We ran harmonic transition-state theory on optB88-vdW//rev-vdW-DF2 on the reaction Ru(acac)2(CO)2* → Ru(acac)(CO)2* + acac* on Ru(10-15) (acac: acetylacetonate) (remark: the same calculation in rev-vdW-DF2 missed its lab check on barriers; DFT didn't follow the whole path) and found that its log10 of the forward rate constant in s⁻¹ at 200 °C is 12.2, its log10 of the forward rate constant in s⁻¹ at 300 °C is 12.3, its log10 of the forward rate constant in s⁻¹ at 400 °C is 12.3, its 300 °C reverse rate constant per site at unit coverages, log10(k/s⁻¹) is -13.4 and its log10 of the fraction of gas-phase collisions with the surface that lead to reaction at 300 °C is 0.0.

We ran harmonic transition-state theory on rev-vdW-DF2 on the elementary step MoO2Cl* + * → MoOCl* + O* on Mo(111) (remark: this method missed its lab check on barriers) and found that its log10 of the forward rate constant in s⁻¹ at 200 °C is 3.6, its log10 of the forward rate constant in s⁻¹ at 300 °C is 5.3, its log10 of the forward rate constant in s⁻¹ at 400 °C is 6.5 and its 300 °C reverse rate constant per site at unit coverages, log10(k/s⁻¹) is 7.7.